Simulation summary

r2SCAN+rVV10 predicts that C11H16BrN (space group P2_1) has a hole effective mass along [010] of 10 m_e, a hole eff. mass (2° from bc-plane normal) of 16 m_e and an effective mass of holes at 2° to the c-axis of 44 m_e.